{"compound": "ZrHfO4", "space_group": "Pc", "system": "pair made of a substitutional lanthanum impurity at the zirconium site and a substitutional tungsten impurity at the hafnium site, polar orthorhombic phase, Hf and Zr in alternate (001) planes, charge 0, spin 1/2, about C1 symmetry, nucleus: W with 7 O at 1.85 to 2.28 Å, part of the defect and with the most spin", "method": "HSE06", "remark": "transition-metal guests' couplings missed their lab check; much of the isotropic part may be the PAW potential's error; the PAW potential made test molecules' isotropic parts too large; the orbital term is left out, and may be large; the isotropic part lacks core polarization; in a test radical the isotropic part was over 25% off the all-electron value", "principal ¹⁸³W hyperfine coupling constant (smallest in magnitude) [MHz]": -141, "principal ¹⁸³W hyperfine coupling constant (second largest in magnitude) [MHz]": -147, "¹⁸³W hyperfine coupling Azz (principal component with the largest absolute value) [MHz]": -250}